Simulation summary

formula, method, sensitivity of stacking-fault energy to solute concentration [mJ/m² per at.%], SFE of the solute-free matrix [mJ/m²], volume change per solute atom [Å³]
Cu host with Cd solute, DFT-r2SCAN, -2.86, 51.1, 8.48